tetragonal MoSi2(001) grown on B2 LiTl(100) by r²SCAN+rVV10 -> work per unit area to separate the interface into two free surfaces 1.65 J m-2, minimum interfacial distance 2.42 Å, Φ(MoSi2) − Φ(LiTl) 1.85 eV
I-42d MgGeP2(100) on Cmcm Ta3N5(110) by r²SCAN+rVV10 -> work per unit area to separate the interface into two free surfaces 1.11 J m-2, minimum interfacial distance 1.75 Å, interface dipole 0.58 eV
tetragonal Sr3Ti2O7(001) grown on monoclinic Bi2Se3O10(100) by r²SCAN+rVV10 -> work per unit area to separate the interface into two free surfaces 1.02 J m-2, minimum interfacial distance 1.75 Å, interface dipole -3.36 eV
Pm-3m TiIr3(111) on Fm-3m ZrB12(111) by r²SCAN+rVV10 -> work per unit area to separate the interface into two free surfaces 6.14 J m-2, minimum interfacial distance 2.18 Å, Φ(TiIr3) − Φ(ZrB12) -0.07 eV
I4/mmm SnF4(001) on I-42d CuAlTe2(110) by r²SCAN+rVV10 -> work per unit area to separate the interface into two free surfaces 0.62 J m-2, minimum interfacial distance 1.67 Å, interface dipole 2.28 eV
tetragonal InGaAs2(100) [zincblende (110)] grown on trigonal CaMg2Sb2(0001) by r²SCAN+rVV10 -> work per unit area to separate the interface into two free surfaces 0.78 J m-2, minimum interfacial distance 2.56 Å, interface dipole 0.86 eV
SiO2(001) [I-42d] grown on tetragonal Ga2AsP(001) [zincblende (100)] by r²SCAN+rVV10 -> work per unit area to separate the interface into two free surfaces 0.76 J m-2, minimum interfacial distance 1.83 Å, interface dipole 1.05 eV
orthorhombic CaTiO3(001) grown on tetragonal MgF2(100) by r²SCAN+rVV10 -> work per unit area to separate the interface into two free surfaces 1.64 J m-2, minimum interfacial distance 2.00 Å, interface dipole -1.91 eV
MAX-phase Ti2GaN(0001) grown on cubic HoTl(111) by r²SCAN+rVV10 -> work per unit area to separate the interface into two free surfaces 2.90 J m-2, minimum interfacial distance 2.90 Å, Φ(Ti2GaN) − Φ(HoTl) 0.70 eV
Fm-3m Ni(110) on F-43m InAs(110) by r²SCAN+rVV10 (remark: this method failed a lab check: work of separation) -> work per unit area to separate the interface into two free surfaces 2.72 J m-2
cubic Laves phase NdMg2(110) grown on cubic ZnGa2O4(110) by r²SCAN+rVV10 (remark: this method failed a lab check: work of separation) -> work per unit area to separate the interface into two free surfaces 3.19 J m-2
film of Ga(010) on KTaO3(110) by r²SCAN+rVV10 (remark: this method failed a lab check: a work of adhesion's change between two substrates) -> reversible work per unit area to separate the interface into two free surfaces 0.86 J m-2, work of adhesion (capped at twice the metal surface energy) 0.86 J m-2, contact angle (CA) 111 deg
NiAl(110) on HfO2(001) (baddeleyite structure) by r²SCAN+rVV10 (remark: this method failed a lab check: a work of adhesion's change between two substrates) -> reversible work per unit area to separate the interface into two free surfaces 1.29 J m-2, work of adhesion (capped at twice the metal surface energy) 1.29 J m-2, contact angle (CA) 111 deg
hexagonal CdSe(11-20) grown on rhombohedral SrCN2(11-20) by r²SCAN+rVV10 -> work per unit area to separate the interface into two free surfaces 0.63 J m-2, minimum interfacial distance 2.27 Å, interface dipole 1.38 eV
α-Ga(001) grown on orthorhombic ZrGe2(010) by r²SCAN+rVV10 -> work per unit area to separate the interface into two free surfaces 2.24 J m-2, minimum interfacial distance 2.80 Å, Φ(Ga) − Φ(ZrGe2) 0.55 eV
rhombohedral MgTiO3(01-12) grown on monoclinic HfZrO4(10-2) [ferroelectric hafnia (210)] by r²SCAN+rVV10 -> work per unit area to separate the interface into two free surfaces 1.95 J m-2, minimum interfacial distance 1.87 Å, interface dipole -0.26 eV
hexagonal Ta4AlC3(0001) grown on cubic SrTiO3(100) by r²SCAN+rVV10 (remark: this method failed a lab check: work of separation) -> work per unit area to separate the interface into two free surfaces 2.85 J m-2
hexagonal Cr2AlC(0001) grown on cubic Mg2Ge(111) by r²SCAN+rVV10 (remark: this method failed a lab check: work of separation) -> work per unit area to separate the interface into two free surfaces 2.25 J m-2
NaCl-type KH(100) grown on cubic ZnSe(100) by r²SCAN+rVV10 -> work per unit area to separate the interface into two free surfaces 0.79 J m-2, minimum interfacial distance 1.69 Å, interface dipole -2.57 eV
Pa-3 PtAs2(110) on Pm-3m Ca3PN(110) by r²SCAN+rVV10 -> work per unit area to separate the interface into two free surfaces 1.29 J m-2, minimum interfacial distance 1.80 Å, interface dipole 2.82 eV
C2/m Al2O3(100) on Pnma PrScO3(101) by r²SCAN+rVV10 -> work per unit area to separate the interface into two free surfaces 1.71 J m-2, minimum interfacial distance 1.88 Å, interface dipole 1.50 eV
trigonal La2O3(01-11) grown on trigonal Ac2O3(01-11) by r²SCAN+rVV10 -> work per unit area to separate the interface into two free surfaces 1.87 J m-2, minimum interfacial distance 2.37 Å, interface dipole 0.05 eV
orthorhombic Nb2B3(010) grown on fcc Cu(100) by r²SCAN+rVV10 -> work per unit area to separate the interface into two free surfaces 3.51 J m-2, minimum interfacial distance 2.49 Å, Φ(Nb2B3) − Φ(Cu) -0.49 eV
Cu(111) on TaN-ended TaN(10−11) (tungsten carbide structure) by r²SCAN+rVV10 -> reversible work per unit area to separate the interface into two free surfaces 2.69 J m-2, work of adhesion (capped at twice the metal surface energy) 2.69 J m-2, contact angle (CA) 63 deg, equilibrium interfacial distance d_0 2.07 Å